Simulation summary

According to PET-OMat-S (machine-learned potential), the Ti-Pd compound TiPd7 (space group Fm-3m) (+1.5% isotropic strain within the (001) plane) has an average volume per atom of 15.4 Å³ per atom.

According to r2SCAN+D3(BJ), YFI2 (space group P6_3/mmc) (-3% isotropic strain within the (11-20) plane) has an average volume per atom of 26.9 Å³ per atom.

According to HISS+SOC, Ge5SSeTe3 (space group Cm) (-2% biaxial strain in the (001) plane) has an average volume per atom of 25.3 Å³ per atom.

According to PET-OMAD-S (machine-learned potential), titanium tantalum germanide (TiTaGe) (space group P4/nmm) has an average volume per atom of 15.8 Å³ per atom.

According to BEEF-vdW, Bi2O2S (space group Pnnm) has an average volume per atom of 18.6 Å³ per atom.

According to r2SCAN+SOC, Z-phase TaCrN (space group P4/nmm) has an average volume per atom of 11.0 Å³ per atom.

According to r²SCAN, the Ta-Mo compound TaMo2 (space group Cmcm) has an average volume per atom of 16.3 Å³ per atom.

At the PET-OMat-S (machine-learned potential) level, the Hf-Ti-Ga compound HfTi2Ga3 (space group P-3m1) shows an average volume per atom of 17.0 Å³ per atom.